Simulation summary

Task: estimate the r²SCAN-D4/SMD//B3LYP-D4 with 12 explicit outer waters result for the reaction [Pd(H2O)4]²⁺ + NH3 ⇌ [Pd(NH3)(H2O)3]²⁺ + H2O in aqueous solution (remark: the same calculation in ωB97M-V/SMD missed its lab check; the method's mean absolute error on like measurements is 1.9 log units; a structure keeps a stray imaginary mode).
Answer: log10 of the binding constant at 25 °C 10.2

Task: estimate the r²SCAN-D4/SMD//B3LYP-D4 result for HF attack on the germanium model cluster Ge(GeH3)2F-GeH3 with Ge–Ge bond rupture in aqueous solution (direct mechanism with no adduct intermediate, 3 additional explicit waters, etchant concentration 1 mol/L) (remark: this method missed its lab check; ωB97M-V's barriers for Ge and SiGe are far above those from measured etch rates).
Answer: Gibbs energy barrier at 25 °C (largest rise from the reactants or any minimum reached first) 140.1 kJ/mol and log10 of the Eyring rate per bond in s⁻¹ (25 °C, 1 mol/L of etchant) -11.8

Q: What does optB88-vdW//r²SCAN+rVV10 give for tricarbonyl(trimethylenemethane)ruthenium adsorbed on a full inhibitor layer of butyltrihydroxysilane (bound by Si(nBu)(OH)3 → SiC4H11O3* + H*; 2.8 per nm²), less one molecule per cell, on SiOCH model surface of methylated a-SiO2 (2.8 Si-CH3/nm², 1.4 OH/nm²) (cell footprint 1.45 nm²) (remark: not checked against measurements; one patch of a glass that a learned potential made; the slab may have a lower form)?
A: The molecular adsorption energy (negative if bound) is -1.00 eV.

Task: estimate the transition-state theory on optB88-vdW//r²SCAN+rVV10 result for the reaction InCp → In* + C5H5* (InCp = (cyclopentadienyl)indium) on a-Al2O3 slab with 7.2 surface OH per nm² (at a gas pressure of 10 Pa, in a 1.11 nm² simulation cell) (remark: r2SCAN+rVV10 missed its lab check on sticking probabilities; a higher saddle may lie on the way; one patch of a glass that a learned potential made; other bonds change too; the adsorbed molecule has a nearly broken bond; the product can fall back, so it assumes a further step that takes 1 s; the slab has a lower form; with estimated vibrations).
Answer: log10 of the net rate per site in s⁻¹, ignoring competing reactions (150 °C) -11.4, log10 of the net rate per site in s⁻¹, ignoring competing reactions (250 °C) -11.6, log10 of the net rate per site in s⁻¹, ignoring competing reactions (350 °C) -11.7 and log10 of the net rate per site in s⁻¹, ignoring competing reactions (450 °C) -11.9

Task: estimate the harmonic transition-state theory on RPBE//rev-vdW-DF2 result for the elementary step SiI* + H* → HI* + Si* on NiSi(111) with mixed Ni/Si termination.
Answer: log10 of the forward rate constant in s⁻¹ (200 °C, per site at unit coverages) -4.5, log10 of the forward rate constant in s⁻¹ (300 °C, per site at unit coverages) -1.4, log10 of the forward rate constant in s⁻¹ (400 °C, per site at unit coverages) 0.7 and log10 of the backward rate constant in s⁻¹ (300 °C, per site at unit coverages) 11.2

Task: estimate the RPBE at r²SCAN's lattice result for a H_i-H_i pair in ferroelectric orthorhombic hafnia (charge 0, C1 symmetry, local vibrational mode: the 3rd highest of 4, mainly a rattling of the whole H2 molecule).
Answer: harmonic wavenumber 965 cm-1

Q: What does DD-PBE0 on HSE06 geometries give for the point defect P_O in beta-gallium(III) oxide (space group C2/m) (charge +2, spin 1/2, on the O site with 3 Ga at a mean 1.91 Å, about C1 symmetry, nucleus: Ga with 5 O at 1.92 to 2.09 Å and 1 P at 2.38 Å, 2.38 Å from the atom with the most spin) (remark: this charge is never the stable one)?
A: The quadrupole coupling eQVzz/h of ⁶⁹Ga is -15.9 MHz and the net spin on the atom (in its Voronoi cell) is 0.042 electrons.

Task: estimate the LAK on r²SCAN geometries result for an In atom (bonded to 6 O at 2.05 to 2.59 Å) in amorphous In-Ga-O with In:Ga = 2:1 (defect-free quenched configuration #2) (remark: such values missed their lab check, which had only other elements; a learned potential made the glass).
Answer: quadrupole coupling C_Q of ¹¹⁵In -192 MHz

Task: estimate the ωB97X-D3(BJ) result for gaseous Ge(OEt)⁻ (triplet, anion of: ethoxogermanium).
Answer: zero-point energy 1.879 eV

Task: estimate the rev-vdW-DF2 result for the reaction MoCl5(g) + 13/12 Si3H8(g) → MoSi2(s) + 5/4 SiCl4(g) + 13/3 H2(g) (remark: this method missed its lab check, putting depositions too far uphill).
Answer: electronic reaction energy -5.26 eV, reaction free energy with each gas at 1 bar (200 °C) -6.80 eV, reaction free energy with each gas at 1 bar (300 °C) -7.09 eV and reaction free energy with each gas at 1 bar (400 °C) -7.37 eV

Task: estimate the DFT-r2SCAN result for the I2 stacking fault on (0001) in a random wurtzite Ga0.75In0.25N alloy (before any segregation).
Answer: expansion normal to the fault 0.016 Å

Q: What does ωB97X-D3(BJ) give for gaseous RuH2(PF3)2⁻ (doublet, anion of: dihydridobis(trifluorophosphine)ruthenium)?
A: The zero-point energy is 0.919 eV.

Task: estimate the HSE06 on r²SCAN geometries result for an O atom (bonded to 3 In and 1 Ga; 3.10 Å from the defect) at interstitial H (charge -1; as a hydroxyl; nearest metals In at 2.4 Å, In at 2.5 Å, Ga at 2.8 Å, In at 2.9 Å and In at 3.0 Å) in amorphous In-Ga oxide (In:Ga = 1:1) (remark: such values missed their lab check; a learned potential made the glass; it may ionize in a larger cell; metals trap two of the electrons, and in HSE06 such forms are almost never as stable as charge +1; includes a lasting rearrangement of the glass).
Answer: quadrupole coupling C_Q of ¹⁷O 2.33 MHz

Q: What does scalar-relativistic Hartree-Fock give for the Br–Os pair (neutral atoms, isolated) (lowest-energy electronic solution found, vs. two non-interacting atoms) (remark: not checked against measurements; lacks spin-orbit coupling, which matters here)?
A: The interaction energy (1.1 Å apart) is 138.9 eV, the interaction energy (1.2 Å apart) is 89.07 eV, the interaction energy (1.3 Å apart) is 57.31 eV, the interaction energy (1.4 Å apart) is 36.84 eV, the interaction energy (1.5 Å apart) is 23.21 eV and the interaction energy (1.6 Å apart) is 14.26 eV.

Task: estimate the harmonic transition-state theory on optB88-vdW//rev-vdW-DF2 result for dissociation of adsorbed CHCCHC into 2 adsorbed CHC on Ru(10-15) (remark: the same calculation in rev-vdW-DF2 missed its lab check on barriers).
Answer: log10 of the forward rate constant in s⁻¹ (200 °C) 2.9, log10 of the forward rate constant in s⁻¹ (300 °C) 4.8, log10 of the forward rate constant in s⁻¹ (400 °C) 6.2 and log10 of the backward rate constant in s⁻¹ (300 °C, per site at unit coverages) -5.0

Task: estimate the ωB97M-V//ωB97X-D3(BJ) result for the dissociation of InCl2(NH2)⁺ into InCl2 and NH2⁺ in the gas phase (remark: not checked against measurements).
Answer: dissociation energy at 0 K 4.68 eV